{"compound": "amorphous multicomponent oxide with In, Ga and Zn cations in a mole ratio of 5:1:3", "system": "O atom (bonded to 2 In and 2 Zn; 2.92 Å from the defect) at two interstitial H from a split H2 (charge 0; as one H on metal and a hydroxyl; the metals nearest to either H are Zn at 1.7 Å, Zn at 2.0 Å, In at 2.5 Å, In at 2.6 Å and In at 2.6 Å)", "method": "r²SCAN", "remark": "not checked against measurements; a learned potential made the glass; with the core hole its sign may differ", "O 1s BE shift (initial state only) vs. mean O BE of the defect-free film [eV]": -0.12, "initial-state contribution to the O 1s binding energy shift, referenced to the same atom with no defect present [eV]": -0.07}
{"compound": "clean C54 TiSi2(001) surface", "system": "C atom (in C3H8N; bonded to 3 H and C) of reacted Ti(NEtMe)4 (split into C9H24N3Ti (on Si and Ti) and C3H8N (on Ti)), coverage 0.64 per nm²", "method": "r2SCAN on r2SCAN+rVV10 geometries", "remark": "the thin slab distorts; the surface is metastable, as it has a lower form; other products may be lower", "ground-state q_Bader(C) [e]": 0.01, "Bader atomic charge q(C) in the core-hole final state, hole charge counted [e]": -1.11, "adsorbate's uptake of Bader electrons in response to core ionisation (overstates the charge transfer)": 0.50}
{"compound": "Bi3SbTe6", "space_group": "R-3m", "system": "interstitial Si, an ordered alloy, with the pure elements as reservoirs", "method": "rev-vdW-DF2 with HSE06 band edges", "remark": "a lower state may be missing; not checked against measurements", "ΔHf (EF = E_VBM + Eg/2) [eV]": 1.41, "preferred defect charge q with the electron chemical potential at mid-gap [e]": 2}
{"compound": "α-alumina", "space_group": "R-3c, #167", "system": "Ge-N pair (Ge_Al–N_O), charge -1, spin 1/2, about C1 symmetry, nucleus: O with 3 Al at 1.82 to 1.98 Å and 1 Ge at 1.98 Å, 1.98 Å from the atom with the most spin, mean of 2 alike", "method": "HSE", "remark": "this charge is never the stable one", "smallest-magnitude principal value of the ¹⁷O hyperfine tensor [MHz]": -116, "intermediate-magnitude principal value of the ¹⁷O hyperfine tensor [MHz]": -116, "¹⁷O principal hyperfine coupling constant (largest in magnitude) [MHz]": -166, "core correction A1c to the ¹⁷O Fermi-contact hyperfine coupling [MHz]": 11.5}
{"compound": "aqueous cleavage of the Ge-O bond of Ge(GeH3)(OH)2-OGeH3 (a cluster model of germanium's native oxide) by water", "system": "3 further explicit waters, in pure water, an alternative to the lowest path found, associative path", "method": "ωB97M-V/C-PCM//B3LYP-D4", "remark": "this method missed its lab check", "effective activation Gibbs energy at 25 °C (maximum rise above the lowest preceding minimum, reactants included) [kJ mol⁻¹]": 89.6}
{"compound": "amorphous gallium-zinc oxide (5:1 Ga:Zn)", "system": "Ga atom (neighbours O at 1.85, 1.88, 1.90 and 1.94 Å; nearest metal Ga at 2.87 Å; 3.09 Å from the defect) at interstitial H (charge +1; as a hydroxyl; nearest metals Ga at 2.4 Å, Zn at 2.5 Å, Ga at 3.0 Å, Ga at 3.1 Å and Ga at 3.2 Å)", "method": "LAK ΔSCF on r2SCAN geometries", "remark": "not checked against measurements; a learned potential made the glass; without the cell's charged background, about 0.2 eV higher per unit of positive charge", "Ga 2p chemical shift in binding energy, referenced to the average of all Ga sites in the defect-free film [eV]": 0.44}
{"compound": "a free-standing (101) film of 6 cation layers cut from rutile (P42/mnm) GeO2", "system": "2×1 cell, with 2 × (O replaced by NH) on each face per 46 Å² cell", "method": "r2SCAN+rVV10", "remark": "not checked against measurements; sensitive to the arrangement of H; the k-mesh can miss a band edge", "E_vac − E_VBM averaged over both surfaces [eV]": 6.72, "depth of the conduction band minimum below the vacuum level, averaged over both faces [eV]": 4.46, "calculated band-gap energy (counting any surface states) [eV]": 2.26}
{"compound": "the reaction MoBr4(g) + 4 SiH2I2(g) → MoSi2(s) + 2 SiBr2(g) + 8 HI(g)", "method": "r2SCAN+rVV10//rev-vdW-DF2", "remark": "this method missed its lab check, putting depositions too far uphill", "ΔE_elec of reaction [eV]": 5.12, "ΔG_rxn (200 °C, each gas at 1 bar) [eV]": 1.79, "ΔG_rxn (300 °C, each gas at 1 bar) [eV]": 1.18, "ΔG_rxn (400 °C, each gas at 1 bar) [eV]": 0.58}